Calculated properties

With SevenNet-0+D3(BJ) (machine-learned potential), we obtain for a neutral missing Cd atom in cadmoselite (CdSe) (36-atom simulation cell, Cd-rich chemical potentials) a formation energy of 2.4 eV.
Calculations on a neutral Ga-on-In antisite in InGa3TeSe3 in P3m1 (under -0.75% of biaxial strain in the (0001) plane (on the ordered crystal's own axes), 32-atom cell, from the pure elements) with r2SCAN+D4 (remark: doubtful: it includes the strain energy of another functional's geometry) yield a formation energy of -0.1 eV.
With MACE-MPA-0 (machine-learned potential), we obtain for a neutral Zn self-interstitial in zinc telluride ZnTe (32-atom simulation cell, Te-rich chemical potentials) a formation energy of 2.7 eV.
Calculations on a neutral Sb-on-As antisite in Ga2AsSb in P3m1 (36-atom cell, from the pure elements) with PET-MAD-S 1.6 (machine-learned potential) yield a formation energy of 0.3 eV.
With DFT-PBEsol, we obtain for neutral O in an interstitial position in hafnium nitride HfN in I4/mmm (N-rich chemical potentials, 32 atoms per supercell, biaxial ε_∥ = +0.75% in (001)) (remark: doubtful: it includes the strain energy of another functional's geometry) a formation energy of -1.2 eV.
With DFT-r2SCAN, we obtain for a neutral Al self-interstitial in Al4GeO8 in C2/m (26-atom cell, chemical potentials of the pure elements) (remark: doubtful) a formation energy of 1.4 eV.
Calculations on a neutral missing Ga atom (site 1 of 2) in Ga2Al3P4As in Cm (30-atom cell, chemical potentials of the pure elements) with WC (remark: doubtful: it includes the strain energy of another functional's geometry) yield a formation energy of 4.5 eV.
With DFT-PBEsol, we obtain for a neutral missing Zn atom (next to 3 S and 1 Se) in Zn2SSe in R3m (28-atom cell, chemical potentials of the pure elements) a formation energy of 3.6 eV.
Calculations on a neutral missing P atom (site 1 of 3) in indium aluminum phosphide In3Al2P5 in Imm2 (30-atom cell, chemical potentials of the pure elements) with MACE-MPA-0 (machine-learned potential) yield a formation energy of 2.2 eV.
Calculations on a neutral O self-interstitial in copper gallium aluminum oxide Cu2GaAlO4 in P2/m (32-atom cell, chemical potentials of the pure elements) with MACE-MPA-0+D3(BJ) (machine-learned potential) yield a formation energy of 0.1 eV.
With DFT-r2SCAN, we obtain for neutral As on the Pd site in strontium palladium arsenide SrPd2As2 in I4/mmm (25-atom cell, chemical potentials of the pure elements) (remark: doubtful: it includes the strain energy of another functional's geometry) a formation energy of 2.0 eV.
Calculations on a neutral missing N atom (next to 3 Ga and 1 In) in indium gallium nitride InGaN2 in P3m1 (36-atom cell, chemical potentials of the pure elements) with DFT (LDA) yield a formation energy of 3.1 eV.
Calculations on neutral Li in an interstitial position in indium gallium aluminum sulfide InGa2AlS6 in R3 (30-atom cell, chemical potentials of the pure elements) with MACE-MPA-0 (machine-learned potential) yield a formation energy of -1.9 eV.
With DFT-r2SCAN, we obtain for neutral Zr on the Nb site in zirconium niobium boride ZrNb3B8 in P6/mmm (24-atom cell, chemical potentials of the pure elements) a formation energy of -0.9 eV.
Calculations on a neutral missing Sn atom in Sc2Ni2Sn intermetallic in P4/mbm (30-atom cell, chemical potentials of the pure elements) with DFT-PBEsol yield a formation energy of 3.1 eV.
With DFT (LDA), we obtain for a neutral missing O atom in spinel Zn2SnO4 (28-atom cell, chemical potentials of the pure elements) (remark: doubtful: it includes the strain energy of another functional's geometry) a formation energy of 3.1 eV.